| compound | space group | theory | result | experimental value |
|---|---|---|---|---|
| orthorhombic La3Pt | Cmcm | r²SCAN | mass per unit volume 7.99 g/cm^3; cohesive energy of the solid 5.03 eV per atom | - |
| δ-LiAlO2 | - | r²SCAN | mass per unit volume 3.53 g/cm^3; ΔE vs. competing phases 31 meV per atom; cohesive energy of the solid 5.65 eV per atom | density = 3.51 g/cm³ (δ) |
| orthorhombic Sr2ZrO4 | Pbca | r²SCAN | mass per unit volume 5.08 g/cm^3; ΔE vs. competing phases 15 meV per atom; cohesive energy of the solid 6.35 eV per atom | - |
| orthorhombic CaNb2O6 | Aea2 | r²SCAN+rVV10 | mass per unit volume 4.82 g/cm^3; cohesive energy of the solid 6.82 eV per atom | CaNb2O6 (fersmite, Pbcn): density = 4.79 g/cm³ (natural mineral, about 6 wt% rare-earth oxides and 2 wt% TiO2) |
| ZrVO3(PO4) | R-3 | r²SCAN | mass per unit volume 2.73 g/cm^3; ΔE vs. competing phases 3 meV per atom; cohesive energy of the solid 6.24 eV per atom | - |
| monoclinic NO2Cl | P21 | optB86b-vdW | mass per unit volume 1.87 g/cm^3 | - |
| alpha-CrO(OH) | R3m | r²SCAN+rVV10 | mass per unit volume 4.13 g/cm^3; ΔE vs. competing phases 19 meV per atom; cohesive energy of the solid 4.91 eV per atom | CrO(OH) (bracewellite, Pnma): density = 4.47 g/cm³ (single crystal) |
| triclinic Sr3Ca2SnS6 | P1 | r²SCAN | mass per unit volume 3.51 g/cm^3; ΔE vs. competing phases 33 meV per atom; cohesive energy of the solid 4.65 eV per atom | - |
| trigonal B2O3 | P32 | r²SCAN | mass per unit volume 3.15 g/cm^3; ΔE vs. competing phases 31 meV per atom; cohesive energy of the solid 6.69 eV per atom | B2O3 (amorphous): density = 1.8 g/cm³; B2O3 (phase not stated): cohesive energy = 3145.7 kJ/mol (298 K, standard enthalpy of atomisation) |
| CsInMo2O8 | R-3 | r²SCAN | mass per unit volume 4.28 g/cm^3; ΔE vs. competing phases 15 meV per atom; cohesive energy of the solid 5.23 eV per atom | - |
| tetragonal CrIrPtBe | P4mm | GGA-PBEsol | mass per unit volume 15.43 g/cm^3; density of states at the Fermi energy 0.56 per eV per atom | - |
| Tl2HgS2 | Pbca | r²SCAN | mass per unit volume 7.11 g/cm^3; ΔE vs. competing phases 13 meV per atom; cohesive energy of the solid 2.46 eV per atom | - |
| Rb3PSe4 | R3c | r²SCAN | mass per unit volume 3.62 g/cm^3; ΔE vs. competing phases 33 meV per atom; cohesive energy of the solid 2.99 eV per atom | - |
| tetragonal KCuH3 | I4/mmm | r²SCAN | mass per unit volume 2.97 g/cm^3; ΔE vs. competing phases 90 meV per atom; cohesive energy of the solid 2.42 eV per atom | - |
| rhombohedral Ag3BeTeI3 | R3m | r²SCAN | mass per unit volume 5.44 g/cm^3; ΔE vs. competing phases 79 meV per atom; cohesive energy of the solid 2.59 eV per atom | - |
| monoclinic (NO2)PF6 | C2/m | optB86b-vdW | mass per unit volume 2.65 g/cm^3; ΔE vs. competing phases -70 meV per atom | - |